Computed values

Crystal  Case  Theory  Average nearest-neighbour interatomic distance [Å]  Thickness between the outermost atoms [Å]  Mean distance between the sulfur site and the 3 closest atoms [Å]
GaS  two-dimensional crystal, in the unit cell of GaSe  PBE  2.424  4.499  2.424